hybrid DFT (HSE06) run on complex of one oxygen vacancy and 2 hydrogen atoms near the interface of orthorhombic-phase Hf₀.₅Zr₀.₅O₂(100) on amorphous SiO₂, 1.9 Å into the a-SiO₂ from interface 1 (remark: one site in one model; the passivant doesn't stay bonded at the defect; not checked against measurements) finished: passivation energy referenced to molecular H₂, negative when exothermic, with EF at mid-gap of orthorhombic Hf₀.₅Zr₀.₅O₂ = -1.54 eV
PBEsol ΔSCF on r²SCAN+rVV10 geometries run on hydroxylated monoclinic ZrO2(001), with 7.5 bridging OH per nm², surface O atom (bonded to 2 Zr, and to Zr of the adsorbate; 0.7 Å below the adsorbate-free surface's top heavy atom; one of 2 alike) beside the adsorbed product of the step O-H* + Zr(NMe2)4 → O-Zr(NMe2)3* + HNMe2, coverage 0.93 per nm² (remark: its lab check passed, but had no case like this; the product may have lower forms) finished: BE(O 1s) relative to E_vac of the surface prior to adsorption (single-line experimental calibration) = 534.71 eV, O 1s BE shift from the substrate signal = -0.42 eV
G0W0@ωB97X-D3(BJ)//ωB97X-D3(BJ) run on gaseous Hf(OMe)4(AsH3), name: (arsine)tetramethoxohafnium (remark: not checked against measurements) finished: binding energy of occupied level 13, counted from the highest, with levels of like energy grouped = 21.1 eV, binding energy of occupied level 14, counted from the highest, with levels of like energy grouped = 21.5 eV, binding energy of occupied level 15, counted from the highest, with levels of like energy grouped = 29.6 eV
binary-encounter-Bethe (BEB) theory on G0W0 levels//ωB97X-D3(BJ) run on gaseous POBr, name: bromooxophosphorus (remark: this method missed its lab check) finished: peak value of the total electron ionisation cross-section Q_ion = 8.64 Å²
hybrid DFT (HSE06) run on ordered In₀.₅Al₀.₅P (P4̄m2), Ru(Al) center finished: highest stable charge state = 1 e
DFT (r2SCAN) run on platinum dialuminide (Fm3̄m), Sb diffusion via vacancies, Al-site substitutional–vacancy pair, vacancy also on the Al site (remark: not checked against measurements) finished: binding energy of the solute–vacancy pair (positive values mean binding) = 0.38 eV
DD-PBE0 on HSE06 geometries run on disilicon dinitride oxide (Cmc2₁), B(Si)-N(O) pair, charge -1, spin 1/2, about C1 symmetry, nucleus: B with 4 N at 1.51 to 1.60 Å, part of the defect, 1.51 Å from the atom with the most spin finished: ¹¹B isotropic HFCC = -24.2 MHz, A_dip(¹¹B) (A∥ = A_iso + 2A_dip) = 3.06 MHz, nuclear quadrupole coupling constant of ¹¹B = -0.56 MHz, net spin within the atom's Voronoi cell = -0.011 electrons
DFT (r2SCAN) run on IrSi (Pnma), Hf on Ir's site (remark: not checked against measurements) finished: dissolution energy of Hf with elemental bulk Hf and Ir as reference states = 0.39 eV
transition-state theory on RPBE//r²SCAN+rVV10 run on α-cristobalite SiO₂(101) surface with 4.9 single silanol groups/nm², reaction O-H* + Al(OiPr)3 → O-Al(OiPr)2* + iPrOH (first ligand exchange), simulation cell of area 1.63 nm² (remark: r2SCAN+rVV10 missed its lab check on barriers) finished: log10 of the rate constant (s⁻¹) for reaction from the adsorbed state at 100 °C = 10.9, log10 of the rate constant (s⁻¹) for reaction from the adsorbed state at 200 °C = 11.3, log10 of the rate constant (s⁻¹) for reaction from the adsorbed state at 300 °C = 11.5, log10 of the rate constant (s⁻¹) for reaction from the adsorbed state at 400 °C = 11.6
DFT (r2SCAN) run on TiTaN2 (I41/amd), In migration by the interstitial mechanism, an ordered alloy finished: Bader charge of In in the lowest-energy configuration = 1.66 e, In magnetic moment in the lowest-energy configuration = 0 μ_B, defect-induced volume change upon relaxation, lowest-energy state = 29.0 Å³, d_min(In-N) in the lowest-energy configuration = 2.20 angstrom
r²SCAN+rVV10 on r²SCAN geometries run on single interstitial Sn atom in a-Ta₃N₅, charge state q = +4, electron chemical potential at midgap, average over the cells' most stable sites (remark: not checked against measurements; a learned potential made the glass) finished: formation energy in the Sn-rich limit (bulk Sn reference) = -1.54 eV, solution energy relative to an isolated Sn atom = -4.93 eV
hybrid DFT (HSE06) run on 4H-SiC (P63mc), vanadium (V, which isn't a vacancy) on Si's site next to a vacancy of C, 4H polytype, charge -2, spin 1/2, on the hexagonal site of C and the quasi-cubic site of Si, about Cs symmetry, nucleus: Si with 3 C at 1.91 to 1.92 Å and 1 V at 2.49 Å, 2.49 Å from the atom with the most spin (remark: the isotropic part lacks core polarization) finished: ²⁹Si A-tensor principal component of least magnitude = 124 MHz, ²⁹Si A-tensor principal component of second-largest magnitude = 126 MHz, largest-magnitude principal component of A(²⁹Si) = 156 MHz
PBEsol ΔSCF on HSE06 geometries run on GaN(11̄00) with an overlayer of SiO₂, Si atom (bonded to 3 O at 1.65 to 1.67 Å and 1 Si at 2.44 Å; 1.3 Å from the defect's centre; 5.7 Å into the amorphous SiO2 from the interface) at an O vacancy (charge 0; 5.5 Å into the amorphous SiO2 from the interface) in a stack (remark: atoms' shifts narrowly missed their lab check; one small model of the interface; the frozen core made Si's shifts 12% too large in test molecules) finished: Si 2p XPS peak shift toward higher binding energy from the average position inside the amorphous SiO₂ before the defect is introduced = -0.10 eV, Si 2p initial-state shift with respect to the average binding energy in the interior of the amorphous SiO₂ without the defect = 0.35 eV, screening contribution to the Si 2p binding-energy shift with respect to the average inside the a-SiO₂ without the defect = -0.45 eV
DFT (LDA) run on P21/c ZrO₂ with 6.25% of the cations replaced by Nd, charge-balanced by O vacancies at 1.56% site concentration, εxx = εyy = 0% referred to the polar phase's (111) plane, this phase's own lowest-energy orientation, one SQS realization, Zr₃₀Nd₂O₆₃ (remark: not checked against measurements) finished: total energy difference with respect to the Pca2_1 ferroelectric film = 59.1 meV per formula unit
ωB97M-V//ωB97X-D3(BJ) run on the reactant complex of the gas-phase protolysis Nb(OH)2Cl3 + H2O → Nb(OH)3Cl2 + HCl, singlet (remark: not checked against measurements) finished: enthalpy relative to the separated reactants at 298 K = -68.3 kJ mol⁻¹
HSE06 on r²SCAN+rVV10 geometries run on a parallel bilayer of GaSe-type InS on ZrSe2 in AbC AbbA stacking, sites lettered from the bottom, anions in capitals, strained to a common lattice (remark: not checked against measurements) finished: valence-band maximum (VBM) at Γ vs. vacuum above the slab = -6.299 eV, VBM weight on layer 1 from the bottom = 100 %, VBM weight on layer 2 from the bottom = 0.00 %, CBM at M vs. vacuum (top surface) = -5.000 eV, wavefunction weight on layer 1 from the bottom at the conduction band edge Ec = 99 %, wavefunction weight on layer 2 from the bottom at the conduction band edge Ec = 1 %